First-principles data

V2AlC in P63/mmc, Au migration by the vacancy mechanism, on Al's site, paired with a vacancy of Al | r²SCAN (remark: this method missed its lab check; diffusion in real samples may be far faster) | activation energy for diffusion including the vacancy formation energy relative to bulk aluminum 3.77 eV
m-hafnia, native O interstitial next to Hf-site Ti, charge -1, spin 1/2, about C1 symmetry, nucleus: Ti with 7 O at 1.86 to 2.52 Å, part of the defect, 3.61 Å from the atom with the most spin | PBEsol on HSE06 geometries (remark: transition-metal guests' couplings missed their lab check; this charge is never the stable one) | A_iso(⁴⁷Ti) -0.20 MHz | ⁴⁷Ti anisotropic hyperfine coupling b (A∥ = a + 2b) -0.08 MHz
(101)-oriented alpha-cristobalite SiO2 with a silanol number of 4.9 OH/nm2 (all single silanols), reaction O-AlMe2* + iPrOH → O-AlMe(OiPr)* + CH4 (co-reactant's ligand exchange; following O-H* + AlMe3 → O-AlMe2* + CH4; the grafted Al is bonded to one O and one OH of the surface), computational cell spanning 1.63 nm^2 | transition-state theory on HSE06-D3(BJ)//r2SCAN+rVV10 (remark: r2SCAN+rVV10 missed its lab check on barriers) | base-10 log of the elementary-step rate constant, in s⁻¹, from the adsorbed initial state at 100 °C 1.8 | base-10 log of the elementary-step rate constant, in s⁻¹, from the adsorbed initial state at 200 °C 4.1 | base-10 log of the elementary-step rate constant, in s⁻¹, from the adsorbed initial state at 300 °C 5.6 | base-10 log of the elementary-step rate constant, in s⁻¹, from the adsorbed initial state at 400 °C 6.7
cubic indium phosphide in F-43m, P on the In site next to In-site Be, charge 0, Cs symmetry, local vibrational mode: the 13th highest of 13 found about its light atoms, mainly a stretch of P-P, in a phonon gap | r²SCAN (remark: further local modes may be missing) | normalised kinetic energy distribution (KED) weight of the In atom contributing less to the mode out of 2 nearby 0.02 | displacement angle θ relative to ⟨111⟩ (defect P) 23 °
gallium zinc oxide (amorphous, 2 Ga per 1 Zn), O atom (bonded to 2 Ga and 1 Zn; 3.00 Å from the defect) at an O vacancy (charge 0; the missing O was bonded to 3 Ga; nearest metals Ga at 1.4 Å, Ga at 1.6 Å, Ga at 2.0 Å, Zn at 3.4 Å and Ga at 3.5 Å) | HSE06 on r2SCAN geometries (remark: such values missed their lab check; a learned potential made the glass) | NQCC C_Q for ¹⁷O 6.21 MHz
ZB gallium arsenide, W in an interstitial position, charge +1, spin 1/2, about C3v symmetry, nucleus: Ga with 4 As at 2.40 to 2.59 Å and 1 W at 2.58 Å, 2.58 Å from the atom with the most spin, mean of 3 alike | DD-PBE0 on HSE06 geometries (remark: the isotropic part lacks core polarization) | isotropic hyperfine parameter a(⁶⁹Ga) -40.0 MHz | anisotropic part (A∥ − a_iso)/2 of the ⁶⁹Ga hyperfine interaction -1.33 MHz
one adsorbed platinum atom at a step with a triangular microfacet (B type) on the (111) surface of rhodium | transition-state theory on r2SCAN+rVV10 with PBEsol's prefactor (remark: this method missed its lab check on barriers; the slab's magnetism may be an artefact; the prefactor is assumed, and may be tenfold off) | per-path rate constant for interlayer exchange down the step at 25 °C 1.2e+06 s⁻¹ | per-path rate constant for interlayer exchange down the step at 100 °C 2e+07 s⁻¹ | per-path rate constant for interlayer exchange down the step at 250 °C 5e+08 s⁻¹ | per-path rate constant for interlayer exchange down the step at 400 °C 3e+09 s⁻¹
•C≡Si3 center with O added close to the SiO2/4H-SiC{0001} interface, 0.9 Å into the 4H-SiC from its (000-1) carbon-face interface with SiO2 (interface 2) | HSE06 (remark: one site in one model; the passivant also bonds to other atoms) | total spin magnetic moment (q = -1) 0.00 μB | d(O–C), shortest bond of the O atom, q = -1 1.422 Å | intrinsic atomic orbital (IAO) partial charge of O in charge state -1 -0.69 e